Simulation summary

cubic copper (Cu) (Fm3̄m), cleavage along a (111) plane doped with Pt at Cu sites, 4.52 Pt per nm² or 1 per 4 primitive cells of the plane, neutral cell, cut between atomic planes 2.06 Å apart by DFT (r2SCAN) → unrelaxed separation energy at an opening displacement of 0.25 Å 0.297 J/m2, unrelaxed separation energy at an opening displacement of 0.45 Å 0.726 J/m2, unrelaxed separation energy at an opening displacement of 0.65 Å 1.163 J/m2, unrelaxed separation energy at an opening displacement of 0.9 Å 1.641 J/m2, unrelaxed separation energy at an opening displacement of 1.4 Å 2.305 J/m2, unrelaxed separation energy at an opening displacement of 2.2 Å 2.814 J/m2
cubic aluminium (Al) (Fm3̄m), (111) cleavage through a layer of interstitial H, 7.26 H per nm² or 1 per 2 primitive cells of the plane, neutral cell, cut between atomic planes 2.30 Å apart by DFT (r2SCAN) → unrelaxed separation energy at an opening displacement of 0.25 Å 0.110 J/m2, unrelaxed separation energy at an opening displacement of 0.4 Å 0.236 J/m2, unrelaxed separation energy at an opening displacement of 0.45 Å 0.279 J/m2, unrelaxed separation energy at an opening displacement of 0.65 Å 0.441 J/m2, unrelaxed separation energy at an opening displacement of 0.9 Å 0.607 J/m2, unrelaxed separation energy at an opening displacement of 1.4 Å 0.852 J/m2
cubic elemental silicon (Si) (Fd3̄m), cleavage along the (210) plane, cut between atomic planes 0.61 Å apart by DFT (r2SCAN) → unrelaxed separation energy at an opening displacement of 1.4 Å 3.346 J/m2, unrelaxed separation energy at an opening displacement of 1.9 Å 4.021 J/m2, unrelaxed separation energy at an opening displacement of 2.6 Å 4.303 J/m2, unrelaxed separation energy at an opening displacement of 3.6 Å 4.466 J/m2, unrelaxed cleavage energy at full separation 4.499 J/m2
orthorhombic titanium disilicide (TiSi₂) (Fddd), cleavage along the (100) plane, C54 structure, axes b < a < c, cut between atomic planes 0.62 Å apart, with Si outermost on both sides by DFT (r2SCAN) (remark: r2SCAN probably overstates the clean faces' magnetism) → unrelaxed separation energy at an opening displacement of 0.15 Å 0.105 J/m2, unrelaxed separation energy at an opening displacement of 0.3 Å 0.361 J/m2, unrelaxed separation energy at an opening displacement of 0.45 Å 0.700 J/m2, unrelaxed separation energy at an opening displacement of 0.6 Å 1.079 J/m2, unrelaxed separation energy at an opening displacement of 0.71 Å 1.367 J/m2, unrelaxed separation energy at an opening displacement of 0.8 Å 1.603 J/m2
AlN (P63mc), cleavage through a sheet of interstitial H in the (10-10) plane, wurtzite structure, 12.95 H per nm² or 2 per primitive cell of the plane, neutral cell, cut between atomic planes 1.79 Å apart, with Al and N outermost on both sides by DFT (r2SCAN) (remark: the guests' form in the crystal is probably only metastable) → unrelaxed separation energy at an opening displacement of 0.25 Å 0.451 J/m2, unrelaxed separation energy at an opening displacement of 0.45 Å 1.111 J/m2, unrelaxed separation energy at an opening displacement of 0.65 Å 1.790 J/m2, unrelaxed separation energy at an opening displacement of 0.9 Å 2.536 J/m2, unrelaxed separation energy at an opening displacement of 1.4 Å 3.546 J/m2, unrelaxed separation energy at an opening displacement of 2.2 Å 4.229 J/m2
C (Fd-3m), cleavage through a sheet of interstitial H in the (111) plane, 18.24 H per nm² or 1 per primitive cell of the plane, neutral cell, cut between atomic planes 1.54 Å apart by DFT (r2SCAN) (remark: the electronic state may change as the cut opens; the guests by themselves already part the crystal) → unrelaxed cleavage energy at full separation 0.160 J/m2
hexagonal elemental ruthenium (Ru) (P6₃/mmc), (0001) cleavage through a layer of interstitial C, 3.95 C per nm² or 1 per 4 primitive cells of the plane, neutral cell, cut between atomic planes 2.13 Å apart by DFT (r2SCAN) → unrelaxed separation energy at an opening displacement of 2.2 Å 5.102 J/m2, unrelaxed cleavage energy at full separation 5.427 J/m2
cubic platinum dialuminide (PtAl₂) (Fm3̄m), cleavage along the (111) plane, fluorite-type structure, cut between atomic planes 1.70 Å apart, with Al outermost on both sides by DFT (r2SCAN) → unrelaxed separation energy at an opening displacement of 1.05 Å 1.591 J/m2, unrelaxed separation energy at an opening displacement of 1.4 Å 2.003 J/m2, unrelaxed separation energy at an opening displacement of 1.9 Å 2.381 J/m2, unrelaxed separation energy at an opening displacement of 2.6 Å 2.642 J/m2, unrelaxed separation energy at an opening displacement of 3.6 Å 2.768 J/m2, unrelaxed cleavage energy at full separation 2.803 J/m2